- bcc Mo(110) / Lu-terminated CrB-type LuSi(010) junction, lower crystal first, 9:4 ratio of surface cells, max. strain 1.5%, 19° between close-packed directions of adjacent crystals: r2SCAN + Landauer transport (remark: this method missed its lab check on sharp joins of pure metals; an idealized interface) AR 4.34 fΩ m², average probability that an electron coming from the lower Mo is reflected 86.5 %, mean electron reflection probability, upper LuSi side 49.4 %, ballistic Landauer conductance per unit area 0.1568 ×10¹⁵ S/m²
- bcc Mo(110)/melt-quenched Mo2O5/bcc Mo(110) junction with a Mo2O5 thickness of about 7 Å, mean of 3 small-cell samples, bottom→top, close-packed rows parallel: r2SCAN + Landauer transport (remark: this method missed its lab check on sharp joins of pure metals; a learned potential made the glass; the film has reacted with the leads) AR 7.08 fΩ m²
- Σ3 (112)[1-10] symmetric tilt grain boundary in fcc Ir: LAK + Landauer transport (remark: the same calculation in r2SCAN missed its lab check) AR 0.607 fΩ m², mean probability of electron backscattering at the interface 54.4 %, ballistic Landauer conductance per unit area 0.8954 ×10¹⁵ S/m²
- fcc copper (111) junction with a 7-atomic-plane N-terminated rock-salt TiN(111) liner, stacking sequence from the bottom, 13:9:13 surface-cell match, coherency strain at most 1%, relative azimuthal rotation of close-packed rows between neighbours 14° then 14°, twin relationship between the leads: PBEsol + Landauer transport (remark: the same calculation in r2SCAN missed its lab check on sharp joins of pure metals; an idealized interface) AR 2.20 fΩ m², mean probability of electron backscattering at the interface 71.0 %, ballistic Landauer conductance per unit area 0.3225 ×10¹⁵ S/m²
- the Σ5 (210)[001] symmetric tilt grain boundary in rock-salt TiN: PBEsol + Landauer transport (remark: the same calculation in r2SCAN missed its lab check on pure metals' clean boundaries) AR 1.75 fΩ m², mean probability of electron backscattering at the interface 68.1 %, ballistic Landauer conductance per unit area 0.3892 ×10¹⁵ S/m²
- Σ43 (761)[-111] symmetric tilt grain boundary in fcc Al: r2SCAN + Landauer transport (remark: this method missed its lab check) AR 0.265 fΩ m², mean probability of electron backscattering at the interface 26.7 %, ballistic Landauer conductance per unit area 1.006 ×10¹⁵ S/m²
- Σ29 (423)[11-2] symmetric tilt grain boundary in bcc Nb: r2SCAN + Landauer transport (remark: this method missed its lab check; may not be converged) AR 0.563 fΩ m², mean probability of electron backscattering at the interface 51.3 %, ballistic Landauer conductance per unit area 0.9116 ×10¹⁵ S/m²
- the Σ3 (22-1)/(001)[1-10] asymmetric tilt grain boundary in fluorite CoSi2: r2SCAN + Landauer transport (remark: this method missed its lab check on pure metals' clean boundaries; a lower structure may exist; may not be converged) AR 2.74 fΩ m², mean probability of electron backscattering into the (22-1) grain for incidence from that grain 69.1 %, mean probability of electron backscattering into the (001) grain for incidence from that grain 68.2 %, ballistic Landauer conductance per unit area 0.2510 ×10¹⁵ S/m²
- fcc Rh(111) / D022 Al3Ti(112) junction, lower crystal first, 13:3 ratio of surface cells, max. strain 2.2%, 21° between close-packed directions of adjacent crystals: r2SCAN + Landauer transport (remark: this method missed its lab check on sharp joins of pure metals; an idealized interface; it has moments that may be an artifact) AR 1.46 fΩ m², average probability that an electron coming from the lower Rh is reflected 82.9 %, mean electron reflection probability, upper Al3Ti side 26.9 %, ballistic Landauer conductance per unit area 0.3771 ×10¹⁵ S/m²
- Σ85 (920)[001] symmetric tilt grain boundary in fcc Cu: PBEsol + Landauer transport (remark: the same calculation in r2SCAN missed its lab check) AR 0.121 fΩ m², mean probability of electron backscattering at the interface 12.1 %, ballistic Landauer conductance per unit area 0.9994 ×10¹⁵ S/m²
- Σ9 (221)[1-10] symmetric tilt grain boundary in rock-salt ZrN: r2SCAN + Landauer transport (remark: this method missed its lab check on pure metals' clean boundaries; may not be converged) AR 1.75 fΩ m², mean probability of electron backscattering at the interface 66.9 %, ballistic Landauer conductance per unit area 0.3816 ×10¹⁵ S/m²
- Σ75 (7-51)[11-2] symmetric tilt grain boundary in fcc Rh: LAK + Landauer transport (remark: the same calculation in r2SCAN missed its lab check) AR 0.281 fΩ m², mean probability of electron backscattering at the interface 39.8 %, ballistic Landauer conductance per unit area 1.415 ×10¹⁵ S/m²
- the bcc Mo(110) / 3.6 N atoms per nm² / bcc Mo(110) junction, listed from the bottom up, close-packed rows parallel: r2SCAN + Landauer transport (remark: this method missed its lab check on sharp joins of pure metals; an idealized interface) AR 0.458 fΩ m², mean probability of electron backscattering at the interface 34.6 %, ballistic Landauer conductance per unit area 0.7568 ×10¹⁵ S/m²
- hcp Ru(0001) / Al2Mo-terminated R-3c Al5Mo(0001) junction, ordered bottom → top, 3:1 lateral supercell, strained ≤2.3%, close-packed directions in parallel: r2SCAN + Landauer transport (remark: this method missed its lab check on sharp joins of pure metals; an idealized interface; may not be converged) AR 8.19 fΩ m², average probability that an electron coming from the lower Ru is reflected 93.9 %, mean electron reflection probability, upper Al5Mo side 72.5 %, ballistic Landauer conductance per unit area 0.1015 ×10¹⁵ S/m²
- hcp Ru(0001) / C40 NbSi2(0001) junction, ordered bottom → top, 3:1 lateral supercell, strained ≤1.2%, close-packed directions in parallel: r2SCAN + Landauer transport (remark: this method missed its lab check on sharp joins of pure metals; an idealized interface; a lower structure may exist) AR 3.35 fΩ m², average probability that an electron coming from the lower Ru is reflected 88.3 %, mean electron reflection probability, upper NbSi2 side 43.3 %, ballistic Landauer conductance per unit area 0.1965 ×10¹⁵ S/m²
- Ru(0001)/Ru2Al3(110) junction between hcp Ru and Os2Al3-type Ru2Al3, lower crystal first, 15:3 ratio of surface cells, max. strain 1.8%, 25° between close-packed directions of adjacent crystals: r2SCAN + Landauer transport (remark: this method missed its lab check on sharp joins of pure metals; an idealized interface) AR 1.92 fΩ m², average probability that an electron coming from the lower Ru is reflected 81.5 %, mean electron reflection probability, upper Ru2Al3 side 39.1 %, ballistic Landauer conductance per unit area 0.3139 ×10¹⁵ S/m²
- Σ35 (513)[11-2] symmetric tilt grain boundary in rock-salt HfN: r2SCAN + Landauer transport (remark: this method missed its lab check on pure metals' clean boundaries; may not be converged) AR 0.991 fΩ m², mean probability of electron backscattering at the interface 53.2 %, ballistic Landauer conductance per unit area 0.5367 ×10¹⁵ S/m²
- Σ7 (321)[-111] symmetric tilt grain boundary in bcc W: LAK + Landauer transport (remark: the same calculation in r2SCAN missed its lab check) AR 1.36 fΩ m², mean probability of electron backscattering at the interface 49.7 %, ballistic Landauer conductance per unit area 0.3647 ×10¹⁵ S/m²
- Si substituting for Mo at the asymmetric 60° grain boundary (-9 3 4)/(-5 -1 20) in C11b MoSi2, lowest arrangement found, 6.63 antisite atoms per nm²: r2SCAN + Landauer transport (remark: this method missed its lab check on pure metals' clean boundaries; a lower structure may exist; sensitive to the cell, as the crystal has few channels) AR 30.3 fΩ m², mean probability of electron backscattering into the (-9 3 4) grain for incidence from that grain 77.7 %, mean probability of electron backscattering into the (-5 -1 20) grain for incidence from that grain 81.1 %, ballistic Landauer conductance per unit area 0.02617 ×10¹⁵ S/m²
- hcp Ti (10-11)[1-210] symmetric tilt boundary: r2SCAN + Landauer transport (remark: this method missed its lab check) AR 1.92 fΩ m², mean probability of electron backscattering at the interface 54.2 %, ballistic Landauer conductance per unit area 0.2830 ×10¹⁵ S/m²
- the C54 TiSi2(001) / CsCl-type RhAl(110) junction, listed from the bottom up, matched at 5:8 surface cells, strained by up to 1%, each crystal's close-packed rows turned from the last one's by 23°, with a the shortest axis and c the longest: r2SCAN + Landauer transport (remark: this method missed its lab check on sharp joins of pure metals; an idealized interface) AR 4.76 fΩ m², mean electron reflection coefficient for incidence from the bottom TiSi2 layer 72.5 %, mean electron reflection probability, upper RhAl side 65.1 %, ballistic Landauer conductance per unit area 0.1447 ×10¹⁵ S/m²
- bcc Mo/fcc Rh heterointerface with Mo(110) ∥ Rh(111) as the contact planes, lower crystal first, 5:6 ratio of surface cells, max. strain 2.2%, 19° between close-packed directions of adjacent crystals: PBEsol + Landauer transport (remark: the same calculation in r2SCAN missed its lab check; an idealized interface) AR 1.04 fΩ m², average probability that an electron coming from the lower Mo is reflected 48.8 %, R̄ (incident from top Rh) 73.7 %, ballistic Landauer conductance per unit area 0.5899 ×10¹⁵ S/m²
- CsCl-type RhAl(110) / 3.2 O atoms nm⁻² / CsCl-type RhAl(110), stack given from the bottom upwards, close-packed rows aligned: LAK + Landauer transport (remark: the same calculation in r2SCAN missed its lab check on sharp joins of pure metals; an idealized interface) AR 3.51 fΩ m², mean probability of electron backscattering at the interface 58.6 %, ballistic Landauer conductance per unit area 0.1669 ×10¹⁵ S/m²
- the (21-33) twin boundary in hcp Zr: PBEsol + Landauer transport (remark: the same calculation in r2SCAN missed its lab check; may depend on the cell's size) AR 2.49 fΩ m², mean probability of electron backscattering at the interface 57.7 %, ballistic Landauer conductance per unit area 0.2320 ×10¹⁵ S/m²